Calculated properties

- dangling bond on oxygen bridging two hafnium atoms, with hydrogen introduced, near the interface of an amorphous HfO2 film on a single layer of WS2, at a depth of 1.2 Å in amorphous HfO2 from interface 1: HSE06+D3(BJ) (remark: one site in one model; a lower structure may be missing; not checked against measurements) binding energy (positive if bound) relative to interstitial H 5.6 Å into the amorphous HfO2 (Fermi level at the VBM of monolayer WS2) 0.42 eV, binding energy (positive if bound) relative to interstitial H 5.6 Å into the amorphous HfO2 (Fermi level at mid-gap of monolayer WS2) 0.42 eV, binding energy (positive if bound) relative to interstitial H 5.6 Å into the amorphous HfO2 (Fermi level at the CBM of monolayer WS2) 0.42 eV